LAK predicts that CaLiP [Pm] has a mass per unit volume of 2.22 g cm⁻³ and a signed distance to the hull of all other phases (positive above) of 37 meV per atom.

DFT (r2SCAN) gives Fe4CrNb2Zr [R3m] a mass per unit volume of 7.95 g cm⁻³, a cohesive energy of the solid of 5.09 eV atom⁻¹ and a DOS at the Fermi level of 0.838 per eV per atom.

r2SCAN+rVV10 predicts that Sc2BiO5 [P1] has a mass per unit volume of 6.12 g cm⁻³, a signed distance to the hull of all other phases (positive above) of 56 meV per atom and a cohesive energy of the solid of 5.98 eV atom⁻¹.

DFT (r2SCAN) gives Fe6WTa [R-3m] a mass per unit volume of 11.21 g cm⁻³, a signed distance to the hull of all other phases (positive above) of 210 meV per atom, a cohesive energy of the solid of 5.32 eV atom⁻¹ and a DOS at the Fermi level of 0.92 per eV per atom.

DFT (r2SCAN) predicts that Mo3CaP [I4/mmm] has a mass per unit volume of 6.72 g cm⁻³, a signed distance to the hull of all other phases (positive above) of 294 meV per atom, a cohesive energy of the solid of 4.72 eV atom⁻¹ and a DOS at the Fermi level of 0.69 per eV per atom.

r2SCAN+U gives V2In4Fe8CaO24 [C2/m] a mass per unit volume of 5.04 g cm⁻³ and a signed distance to the hull of all other phases (positive above) of 40 meV per atom.

r2SCAN+rVV10 gives Pt2ZrSe4 [P21/m] a mass per unit volume of 9.43 g cm⁻³, a signed distance to the hull of all other phases (positive above) of 37 meV per atom, a cohesive energy of the solid of 5.01 eV atom⁻¹ and a DOS at the Fermi level of 0.00 per eV per atom.

r2SCAN+rVV10 predicts that ordered ZnTe0.5S0.5 [P-4m2] has a mass per unit volume of 5.15 g cm⁻³, a signed distance to the hull of all other phases (positive above) of 46 meV per atom and a cohesive energy of the solid of 2.94 eV atom⁻¹.

DFT (r2SCAN) gives ZnHf2O5 [Pnma] a mass per unit volume of 8.29 g cm⁻³, a signed distance to the hull of all other phases (positive above) of 90 meV per atom and a cohesive energy of the solid of 6.72 eV atom⁻¹.

DFT (r2SCAN) gives Cs9MgI11 [P63] a mass per unit volume of 3.53 g cm⁻³, a signed distance to the hull of all other phases (positive above) of 66 meV per atom and a cohesive energy of the solid of 2.68 eV atom⁻¹.

DFT (r2SCAN) gives Zn5Mo [Cmmm] a mass per unit volume of 8.33 g cm⁻³, a signed distance to the hull of all other phases (positive above) of 54 meV per atom, a cohesive energy of the solid of 2.16 eV atom⁻¹ and a DOS at the Fermi level of 0.36 per eV per atom.

DFT (r2SCAN) gives L12 Pt3Zr [Pm-3m] a mass per unit volume of 17.27 g cm⁻³, a signed distance to the hull of all other phases (positive above) of 14 meV per atom, a cohesive energy of the solid of 6.79 eV atom⁻¹ and a DOS at the Fermi level of 0.11 per eV per atom.

r2SCAN+U gives HfWO4 [P-1] a mass per unit volume of 8.72 g cm⁻³ and a signed distance to the hull of all other phases (positive above) of 146 meV per atom.

DFT (r2SCAN) predicts that Cu4BaO5 [Pmma] has a mass per unit volume of 5.27 g cm⁻³, a signed distance to the hull of all other phases (positive above) of 49 meV per atom and a cohesive energy of the solid of 4.34 eV atom⁻¹.

DFT (r2SCAN) gives Mg2PbO4 [Imma] a mass per unit volume of 6.34 g cm⁻³, a signed distance to the hull of all other phases (positive above) of 25 meV per atom and a cohesive energy of the solid of 4.62 eV atom⁻¹.

DFT (r2SCAN) gives GaIr4Mn [P-3m1] a mass per unit volume of 17.64 g cm⁻³, a signed distance to the hull of all other phases (positive above) of 132 meV per atom, a cohesive energy of the solid of 5.97 eV atom⁻¹ and a DOS at the Fermi level of 0.70 per eV per atom.